First-principles data

| Formula | Space group | Case | Functional | Result |
|---|---|---|---|---|
| trigonal Ti2WMoTe8 | P3m1, No. 156 | Cl_Te (site 1 of 8), 1 out of 24 | DFT-LDA | density of states within about 0.4 eV of the Fermi level 0.436 states/eV per atom |
| tetragonal ZrCuSi2 | P4/nmm, No. 129 | In_Si (4-fold site), 1 out of 16 | DFT (PBE) | density of states within about 0.4 eV of the Fermi level 0.387 states/eV per atom |
| hcp Re | P63/mmc | neutral Re vacancy, 48-atom cell | DFT (PBEsol) | density of states within about 0.4 eV of the Fermi level 0.872 states/eV per atom |
| L12 CuPt3 | - | - | RPBE | density of states within about 0.4 eV of the Fermi level 0.904 states/eV per atom; energy of mixing from Cu and Pt in the Fm-3m structure -109.7 meV/atom |